Simulation summary

| Crystal | Case | Theory | Remark | Result |
|---|---|---|---|---|
| non-crystalline InGaZnO$_4$ | O atom (bonded to 2 In, 1 Ga and 1 Zn; 3.24 Å from the defect) at an O vacancy holding one H (charge +1; as H on metal; the missing O was bonded to 2 Ga and 1 Zn; nearest metals Zn at 2.2 Å, Ga at 2.2 Å, Ga at 2.4 Å, Zn at 2.8 Å and Ga at 3.2 Å) | HSE06 on r2SCAN geometries | such values missed their lab check; a learned potential made the glass | C_Q(¹⁷O) -3.31 MHz |
| interstitial Cl in a non-crystalline In-Ga-Zn mixed oxide (In:Ga:Zn = 4:1:1 by moles of metal) | E$_F$ at the CBM, referenced to ½Cl$_2$ | DD-PBE0 | a learned potential made the glass; not checked against measurements | standard deviation of the defect formation energy across sites (q = -1) 0.40 eV |